First-principles data

PBEsol run on Hf₃Co₄Ge₂Si₂ in Immm, #71 finished: average DOS within approximately ±0.4 eV of the Fermi level = 0.644 states/eV per atom
rVV10 run on MoTe2 in P-6m2, sheet, 4 layers finished: E_vac − E_VBM = 5.0 eV; vs experiment: MoTe2 (P63/mmc): ionisation energy = 4.9 eV ((0001) face, photoemission)
MACE-MPA-0 (machine-learned potential) run on TaFeCoGa in F4̄3m, #216 finished: mean atomic volume = 13 Å³ per atom
r2SCAN+rVV10 run on PtGeS₂Se in C2/m, #12 finished: a-axis length = 14.47 angstrom, unit cell dimension b = 3.525 angstrom, lattice constant c = 9.415 angstrom, angle β between the conventional lattice vectors a and c = 109.7 °
PBEsol run on Zr3TiCo4Ge4 in Pm finished: average DOS within approximately ±0.4 eV of the Fermi level = 0.744 states/eV per atom, ZrCoGe–TiCoGe mixing energy (Pnma endmembers as reference) = 9.518 meV/atom
r2SCAN+D3(BJ)-ATM run on Au₂In(101) surface in I4/mcm, #140, thickness t = 9.1 Å finished: vacuum work function = 4.6 eV
r²SCAN run on TaPt₃Ni(001) surface in C2/c, #15, thickness t = 8.9 Å finished: vacuum work function = 5.2 eV
r²SCAN run on Ag₃SbTe₄ in Pmn2₁, #31, Sn at the Sb position, sublattice concentration 1/4 finished: substitution energy E_sub = -0.6 eV
r²SCAN run on LaAuIn₅ in P4/mmm, #123, neutral La-on-Au antisite defect, 28-site supercell finished: average DOS within approximately ±0.4 eV of the Fermi level = 0.491 states/eV per atom
HSE06 run on Hf₄ZrS₈Te₂, 2D form finished: EA = 4.8 eV
r2SCAN+D3(BJ)-ATM run on Al₂V₂O₇(001) surface in C2/c, #15, thickness t = 9.7 Å finished: magnetic moment per atom = 0.2 Bohr magnetons per atom
HSE06 run on Pd₆Cu₅Ge(010) surface in Cmmm, #65, thickness t = 18.9 Å (remark: doubtful) finished: average DOS within approximately ±0.2 eV of the Fermi level = 0.229 states/eV per atom
r²SCAN run on Nb3V2CN4 in P3m1, neutral Nb vacancy (site 3 of 3), 40-atom cell, from the pure elements finished: ΔEf = 3.7 eV
HSE06 run on ordered In₀.₆Ga₀.₄As(100) surface in C2, #5, thickness t = 18.7 Å finished: E_vac − E_VBM = 4.7 eV
r2SCAN+SOC run on LuAlC in P2₁/m, #11 finished: theoretical Eg = 0.0 eV
HSE06 run on Rb₂RhF₆ in P3̄m1, #164 finished: theoretical E_LUMO − E_HOMO = 2.228 eV, largest local spin magnetic moment μ_spin = 0.699 μB
LDA run on FeCuO in P4/nmm, sheet, 1 layer (remark: not the ground state) finished: average DOS within approximately ±0.2 eV of the Fermi level = 0.790 states/eV per atom, spin polarization near the Fermi level = -57.85 %, largest local spin magnetic moment μ_spin = 1.948 μB
r2SCAN+SOC run on Si₄CGe₃ in C2, #5, neutral interstitial Cu, 64 atoms per supercell, pure elements as reference (remark: doubtful: it includes the strain energy of another functional's geometry) finished: ΔEf = 1.8 eV
r²SCAN run on Sc₄BBrCl₄(010) surface in C2/m, #12, thickness t = 5.3 Å finished: nearest-neighbor distance averaged over all atoms = 2.415 angstrom, height difference between the highest and lowest nuclei in the film = 4.041 angstrom, separation of the closest pair of atoms = 2.179 angstrom
r²SCAN run on Hf₂Ir in I4/mcm, #140, Ag at the Ir position, 25% Ag-doped finished: a-axis length = 6.506 angstrom, lattice constant c = 5.613 angstrom, average distance from the dopant site to its 10 nearest neighbors = 2.844 angstrom, change in average atomic volume = 0.303 %
LAK run on Gd2S3-type Sc₂O₃ (remark: doubtful: it includes the strain energy of another functional's geometry) finished: heat of formation = -3.7 eV/atom; vs experiment: Sc2O3 (cubic, Ia-3): formation enthalpy = -1908.3 kJ/mol (298 K)
r²SCAN run on MgHfZn₁₁ in P1̄, #2, Li at the Zn position (site 5 of 7), sublattice concentration 1/22 finished: a-axis length = 5.239 angstrom, unit cell dimension b = 6.558 angstrom, lattice constant c = 6.676 angstrom, average distance from the dopant site to its 12 nearest neighbors = 2.735 angstrom, change in average atomic volume = -0.233 %
HSE06 run on TiCoAl(101̄0) surface in P6₃/mmc, #194, thickness t = 3.6 Å finished: theoretical Eg = 0.0 eV
PBEsol run on Hf₃Ge₂ in P4/mbm, #127, Co at the Hf position (6-fold site), 16.7% Co-doped finished: average DOS within approximately ±0.4 eV of the Fermi level = 0.612 states/eV per atom
TASK run on YInAlN₃ in P2₁, #4, Ca at the Y position, sublattice concentration 1/6 finished: net spin magnetisation per cell = 1 μB, largest local spin magnetic moment μ_spin = 0.324 μB
MGGAC run on RbGeO₆I(112̄0) surface in P312, #149, thickness t = 7.6 Å finished: EA = 4.8 eV
HSE06 run on Tl₂Pd₃Se₄(001) surface in Fmmm, #69, thickness t = 12.0 Å finished: theoretical lowest direct bandgap = 1.248 eV
TM run on TiWCoPt in Pmmm, #47, Ir at the Pt position, sublattice concentration 1/8 (remark: doubtful: it includes the strain energy of another functional's geometry) finished: substitution energy E_sub = 0.2 eV
r²SCAN run on MgNb₂Ir₃ in P4/mmm, #123 finished: mean atomic volume = 16 Å³ per atom
LDA run on Ca₃Sn₂O₇ in Cmc2₁, #36, S at the O position (next to 2 Ca and 2 Sn), sublattice concentration 1/14 (remark: doubtful: it includes the strain energy of another functional's geometry) finished: substitution energy E_sub = 3.6 eV
HSE06 run on ZrVO₄ in C2/m, #12, neutral O monovacancy (site 1 of 4), 36-site supercell finished: mean outward displacement of first-shell atoms from the defect site = 0.217 angstrom, maximum host-atom displacement = 0.371 angstrom
PBEsol run on Ga₅AlSb₆ in Pmm2, #25, neutral interstitial H, 24 atoms per supercell, pure elements as reference finished: ΔEf = 1.2 eV